Ag₃TaS₄ (space group P4̄3m, No. 215), valence-band holes by r²SCAN with spin–orbit coupling → S (600 K, doping 1e+18 cm⁻³) 683 μV K⁻¹, S (600 K, doping 1e+19 cm⁻³) 486 μV K⁻¹, S (600 K, doping 1e+20 cm⁻³) 295 μV K⁻¹, S (600 K, doping 1e+21 cm⁻³) 126 μV K⁻¹